DFT results

| Crystal | Symmetry | Case | Method | Remark | Result |
|---|---|---|---|---|---|
| quartz (SiO2) | No. 154 | sodium–boron defect pair (Na_{i}–B_{Si}), charge 0, C1 symmetry, local vibrational mode: the highest of 3, mostly of atoms other than the defect's B, in a phonon gap | r²SCAN | - | fraction of the mode's kinetic energy on one O atom 1.50 Å from the defect B atom 0.25; fraction of the mode's kinetic energy on one O atom 1.51 Å from the defect B atom 0.21; kinetic energy distribution (KED) fraction for one oxygen atom in the vicinity of the defect 0.15; modal KE fraction (nearby Si, higher value of 2) 0.14; fraction of the mode's kinetic energy on a nearby Si atom (smaller contribution of 2 such atoms) 0.12 |
| 4H-SiC | P63mc | interstitial H next to interstitial N, 4H polytype, charge 0, Cs symmetry, local vibrational mode: the 2nd highest of 8, a bend or wag of H across its bond to C | r²SCAN | - | fraction of the mode's kinetic energy localized on the defect's H atom 0.88; fraction of the mode's kinetic energy localized on the defect's N atom 0.08; fractional contribution to the mode kinetic energy from a C neighbour 1.09 Å away from the H of the defect 0.03; inclination to the c axis of the motion of the hydrogen atom in the defect 50 degrees |
| diamond cubic Si | Fd-3m | Bi on Si's site next to interstitial Cl, charge 0, C1 but nearly Cs symmetry, local vibrational mode: the only one, mostly of atoms other than the defect's Cl | r²SCAN | may depend on the cell's size and k-points | fractional contribution to the mode kinetic energy from a Si neighbour 2.09 Å away from the Cl of the defect 0.38; kinetic energy distribution (KED) fraction for one silicon atom in the vicinity of the defect 0.28; fraction of the mode's kinetic energy localized on the defect's Cl atom 0.09 |